With HSE06@PBE, we obtain for Rb3BrI2 (P4/mmm) (keeping the Cs3BrI2 lattice) a calculated Eg^dir of 4.304 eV.
Calculations on Na2Be2O3 (P21/c) (+3.38% shear strain between [001] and [010]) with r2SCAN (remark: without LO-TO splitting) yield a highest optical phonon frequency at Γ of 844 cm⁻¹.
Calculations on ordered Ta0.75Nb0.25N (C2/c) with PBE (remark: doubtful: it includes the strain energy of another functional's geometry) yield an energy difference ΔE with respect to the Imm2 ordered configuration of -0.755 meV per atom.
Calculations on La2LuAlO6 (C2/m) (-3.6% uniaxial strain along [010]) with r2SCAN (remark: doubtful) yield a hole effective mass mh* harmonically averaged over directions of 1.263 m_0.